F substituting for Se in orthorhombic AgSe₂Y (No. 19) (site 4a at 0.23 0.99 0.53, in the growth that favours it most) was studied in r²SCAN with HSE06 band edges, where its formation energy (charge +1, Fermi level at VBM) equals 0.66 eV, its formation energy (charge 0, Fermi level at VBM) equals 2.19 eV, its formation energy (charge -1, Fermi level at VBM) equals 3.06 eV and its formation energy (charge -2, Fermi level at VBM) equals 5.17 eV. Within r2SCAN, the (001) monoclinic NiRh₂Se₄ surface (No. 12) (outermost layer half a layer of Se, subsurface half a layer of Ni, half a layer of Se and Rh) is found to have a m_loc of the uppermost Ni sites of 0.11 μ_B.